When TiSiO4 (space group Cmmm) ((010) biaxial strain, ε = -0.8%) is calculated with rigid-ion Morse (force field) (remark: without LO-TO splitting), the highest zone-center phonon frequency is 967 cm-1.
We ran PBE on Sr2Fe2As3 (space group C2/m) and found that its volume is 23.1 Å³/atom.
When antifluorite Li2O is calculated with r²SCAN+D3(BJ), the hole mass (harmonic mean over directions) is 1.380 m_e.
We ran PBE0@PBE on WSTe (space group R3m) (+1.5% shear strain between [0001] and [1-100]) and found that its calculated smallest direct gap is 2.782 eV.